According to PET-OMAD-S+D3(BJ) (machine-learned potential), ScSI [R-3m] has a minimum optical phonon frequency ω_min at the Γ point (imaginary modes negative) of 56.72 cm-1.

At the rVV10 level, MgCuAs [P4/nmm] shows a near-Fermi-level density of states (DOS, window half-width ≈ 0.4 eV) of 0.092 states/eV per atom.

At the DFT-r2SCAN level, tetragonal CuInGeO4 [I-4] shows a near-Fermi-level density of states (DOS, window half-width ≈ 0.2 eV) of 0.619 states/eV per atom.

At the rVV10 level, rhombohedral SrGa2H6 [R3m] (cell parameters taken from RaGa2H6) (remark: without LO-TO splitting) shows an ω_max(Γ) of 1744 cm-1.